Computed values

Crystal & Symmetry & Functional & Field gradient Vzz at Al [10²¹ V/m²] & Asymmetry η of the gradient at Al & Quadrupole coupling of ²⁷Al [MHz] \\
\hline
Ba$_{3}$Al$_{2}$Si$_{3}$ (barium aluminum silicide) & Cmcm & r2SCAN & -0.80 & 0.96 & 2.84 \\